{"formula": "FrScSe2", "sg": "R-3m", "xc": "PBEsol", "B0 [GPa]": 42}
{"formula": "tetragonal GaB2N2P", "sg": "I-4m2", "case": "at 3 GPa", "xc": "r²SCAN", "average volume per atom [Å³/atom]": 9.5}
{"formula": "orthorhombic OsAsSb", "sg": "Pmn2_1", "xc": "vdW-DF-C09", "calculated bandgap energy [eV]": 0.52}
{"formula": "Cu2CdVS2Se2", "sg": "Fmm2", "xc": "WC", "density of electronic states g(E) within roughly 0.2 eV on either side of the Fermi level [states/eV per atom]": 0.369, "degree of spin polarisation around EF [%]": 99.97, "largest on-site spin moment [μB]": 1.209}
{"formula": "hexagonal RaPdO3", "sg": "P6_3mc", "xc": "HSE06", "calculated bandgap energy [eV]": 3.17}
{"formula": "trigonal Pt4S3Se5", "sg": "P3m1", "case": "+1% biaxial strain in the (0001) plane", "xc": "r²SCAN", "density of electronic states g(E) within roughly 0.4 eV on either side of the Fermi level [states/eV per atom]": 0.186}
{"formula": "trigonal YZrSnC", "sg": "P-3m1", "case": "on the lattice of ScZrSnC", "xc": "PBEsol", "remark": "doubtful", "phonon-induced electrical resistivity parallel to the basal plane at room temperature [μΩ cm]": 16.65, "λ": 0.263, "electron mean free path at room temperature [nm]": 9.232}
{"formula": "trigonal In3BN3P", "sg": "P3m1", "case": "+1% biaxial strain in the (11-20) plane", "xc": "PBEsol", "ΔE vs. the undeformed cell [meV atom⁻¹]": 2.464, "average in-plane normal stress (+ tensile, − compressive) [GPa]": 2.723}
{"formula": "Zn4Sn3GeN8", "sg": "P1", "case": "at 15 GPa", "xc": "HSE12s", "remark": "without LO-TO splitting", "highest optical phonon frequency at Γ [cm^-1]": 818}
{"formula": "Ca4SbTe2Cl", "sg": "I4/mmm", "xc": "HSE06", "crystal density [g/cm3]": 3.787, "average distance from each atom to its closest neighbor [Å]": 3.110, "unit-cell parameter a [Å]": 6.269, "c-axis length [Å]": 12.78, "⟨d⟩ from the Ca site to its 6 NNs [Å]": 3.155}
{"formula": "trigonal V2S3Te", "sg": "P3m1", "xc": "LDA", "magnetization M [μ_B/atom]": 0.00}
{"formula": "tetragonal MoNi3Al2", "sg": "P4/mmm", "xc": "r²SCAN", "remark": "without LO-TO splitting", "highest optical phonon frequency at Γ [cm^-1]": 335}